Computed values

compound  space group  theory  volume [Å³/atom]
AuCoS2  R-3m, No. 166  LDA  15.8
In8AlGaP6Sb4  C2, No. 5  PBEsol  27.7